DFT results

Compound, Symmetry, Theory, Result
KYb(BH4)4, C2/c, r2SCAN meta-GGA, EFG tensor eigenvalue Vzz for K 0.95 ×10²¹ V/m²; K quadrupolar asymmetry parameter ηQ 0.15; K quadrupolar coupling constant CQ (absolute value) 1.39 MHz; highest nuclear quadrupole resonance frequency of potassium 0.696 MHz
YAu2Si, "Pnma, #62", r2SCAN meta-GGA, EFG tensor eigenvalue Vzz for Y 3.01 ×10²¹ V/m²; Y quadrupolar asymmetry parameter ηQ 0.15; EFG tensor eigenvalue Vzz for Si 1.76 ×10²¹ V/m²; Si quadrupolar asymmetry parameter ηQ 0.72
Ba2B5O9(OH), "P2_1/c, #14", r2SCAN meta-GGA, EFG tensor eigenvalue Vzz for H 4.47 ×10²¹ V/m²; H quadrupolar asymmetry parameter ηQ 0.04; H quadrupolar coupling constant CQ (absolute value) 0.309 MHz; highest nuclear quadrupole resonance frequency of hydrogen 0.235 MHz
Y3SbTe2, Immm, r2SCAN+rVV10, EFG tensor eigenvalue Vzz for Sb 3.70 ×10²¹ V/m²; Sb quadrupolar asymmetry parameter ηQ 0.43; Sb quadrupolar coupling constant CQ (absolute value) 48.5 MHz; highest nuclear quadrupole resonance frequency of antimony 14.1 MHz; EFG tensor eigenvalue Vzz for Te -1.87 ×10²¹ V/m²; Te quadrupolar asymmetry parameter ηQ 0.15